MgScCu2Ga2 [P-3m1], (11-20) surface, 10.6 Å film
functional: hybrid DFT (HSE06)
near-Fermi-level density of states (DOS, window half-width ≈ 0.2 eV): 0.394 states/eV per atom

Sn$_3$Ge$_5$S$_2$Se$_4$Te$_2$ [I4mm]
functional: DFT (r2SCAN)
remark: doubtful: it includes the strain energy of another functional's geometry
ΔH$_{mix}$ relative to Sn$_4$SSe$_2$Te (P4mm) and Ge$_4$SSe$_2$Te (P4mm): -10.21 meV atom⁻¹

WZn$_2$MgN$_4$(100) slab [I-42m], t$_{film}$ = 7.0 Å
functional: hybrid DFT (HSE06)
calculated band gap E$_g$: 1.00 eV

Sn$_4$Ru [Ccce]
functional: PET-OMAD-S (machine-learned potential)
volume per atom: 22.9 Å³ per atom

GaIn$_2$AlPAs$_3$ [Cm]
functional: DFT (r2SCAN)
hole conductivity effective mass (directional harmonic mean): 0.175 mₑ
ΔH$_{mix}$ relative to In$_3$GaPAs$_3$ (P3m1) and Al$_3$GaPAs$_3$ (P3m1): 5.162 meV atom⁻¹

TiIrCoGe [I-4m2]
functional: DFT-PBEsol
volume per atom: 13.1 Å³ per atom

CuAl$_2$(010) slab [P2$_1$/m], t$_{film}$ = 8.4 Å
functional: EAM (force field)
surface formation energy: 1.27 J/m²

Cu$_4$AgCa [F-43m], neutral antisite silver on the calcium sublattice, 24-atom supercell
functional: DFT-PBEsol
near-Fermi-level density of states (DOS, window half-width ≈ 0.4 eV): 0.334 states/eV per atom

Au$_2$RhSc [I-4m2], palladium replacing gold (site 2 of 2), 1 out of 16
functional: PET-MAD-S 1.6 (machine-learned potential)
substitution energy: -0.18 eV

TlAuSb [Pna2$_1$], neutral antisite thallium on the antimony sublattice (site 2 of 2), 24 atoms per supercell, pure elements as reference
functional: rev-vdW-DF2
remark: doubtful: it includes the strain energy of another functional's geometry
ΔE$_f$: 0.48 eV

Rh$_2$TaHf$_3$(110) slab [P4/mmm], t$_{film}$ = 9.2 Å
functional: DFT-PBEsol
near-Fermi-level density of states (DOS, window half-width ≈ 0.2 eV): 0.775 states/eV per atom

Hf3Sn2S7Se3 [P3m1]
functional: r2SCAN+D3(BJ)
a: 3.688 Å
c lattice constant: 30.09 Å

Ca3Cu2O5 [Immm]
functional: DFT-PBEsol
lowest optical-branch frequency at the BZ center (negative for an imaginary mode): 81.28 cm-1

LaTa4O12 [Im-3m], Nb substituting for Ta, 1 in 8
functional: PET-OMat-S (machine-learned potential)
substitution energy: 1.29 eV

Cu$_2$Ag$_3$La$_2$ [C2/m], indium replacing silver (11-fold site), 1 out of 12
functional: DFT-PBEsol
substitution energy: -0.29 eV

PtCaGeSi$_2$(100) slab [I4mm], t$_{film}$ = 8.5 Å
functional: DFT (LDA)
remark: doubtful
near-Fermi-level density of states (DOS, window half-width ≈ 0.2 eV): 0.356 states/eV per atom

InAl5N5As [P3m1], C substituting for N (site 1 of 5), 1 in 15
functional: hybrid DFT (HSE06)
remark: doubtful
substitution energy: 1.89 eV

HfTa2Mn3, (110) film, about 9 Å thick, with Co for the outermost Mn
functional: DFT-PBEsol
work function Φ: 4.41 eV

GaY$_6$Te$_5$(010) slab [C2/m], t$_{film}$ = 12.8 Å
functional: r2SCAN+D3(BJ)-ATM
near-Fermi-level density of states (DOS, window half-width ≈ 0.2 eV): 0.595 states/eV per atom

RhAuCuZn [F-43m], neutral Au-on-Cu antisite, 32-atom cell
functional: hybrid DFT (HSE06)
near-Fermi-level density of states (DOS, window half-width ≈ 0.4 eV): 0.180 states/eV per atom

SnSi4C [Imm2], (100) surface, 3.6 Å film
functional: DFT-PBEsol
ionization potential: 5.08 eV

Sn$_2$InPd$_3$ [C2/m]
functional: DFT (r2SCAN)
a: 7.080 Å
b-axis lattice constant: 12.26 Å
c lattice constant: 5.572 Å

GaInHf$_4$C$_2$ [C2/m]
functional: PET-OMat-S (machine-learned potential)
Voigt–Reuss–Hill shear modulus: 90.45 GPa
polycrystalline Young's modulus (Hill): 221.4 GPa
maximum phonon frequency at Γ (simulation cell): 618.1 cm-1
ΔH$_{mix}$ relative to Hf$_2$GaC (P63/mmc) and Hf$_2$InC (P63/mmc): 11.60 meV atom⁻¹
Poisson's ratio (Hill): 0.224
longitudinal wave velocity of the polycrystalline aggregate: 4.773 km s⁻¹

Sc$_4$C$_2$SbP [P-6m2], bismuth replacing antimony, 1 out of 4
functional: DFT (r2SCAN)
near-Fermi-level density of states (DOS, window half-width ≈ 0.4 eV): 0.214 states/eV per atom

AuAg$_3$Pd$_{20}$ [I4/mmm]
functional: DFT-PBEsol
near-Fermi-level density of states (DOS, window half-width ≈ 0.4 eV): 1.407 states/eV per atom
maximum phonon frequency at Γ (simulation cell): 228.6 cm-1
ΔH$_{mix}$ relative to Pd$_5$Au (P4/mmm) and Pd$_5$Ag (P4/mmm): -2.698 meV atom⁻¹

Ni3Ag5Au4In4 [P-43m]
functional: DFT (r2SCAN)
enthalpy of formation: -0.02 eV atom⁻¹

Zr6B2CS3 [P-1], Br substituting for S (site 1 of 2), 1 in 9
functional: hybrid DFT (HSE06)
substitution energy: 1.96 eV

Cu$_2$Sr$_3$Ge$_3$(110) slab [Cmcm], t$_{film}$ = 7.9 Å
functional: AM05
remark: doubtful: it includes the strain energy of another functional's geometry
surface formation energy: 1.02 J/m²

In$_2$RhIr(110) slab [Fm-3m], t$_{film}$ = 9.1 Å
functional: hybrid DFT (HSE06)
work function Φ: 4.75 eV

Zr$_4$C$_3$O [Cmmm], fluorine replacing oxygen, 1 out of 4
functional: hybrid DFT (HSE06)
remark: doubtful: it includes the strain energy of another functional's geometry
substitution energy: 1.31 eV

Zn$_4$AgLa$_5$, thin (110)-oriented layer, thickness ≈ 8 Å, Li substituted for the outermost Ag
functional: hybrid DFT (HSE06)
near-Fermi-level density of states (DOS, window half-width ≈ 0.2 eV): 0.699 states/eV per atom

La$_6$Sb$_2$AsTe$_3$ [P-1]
functional: hybrid DFT (HSE06)
near-Fermi-level density of states (DOS, window half-width ≈ 0.4 eV): 0.341 states/eV per atom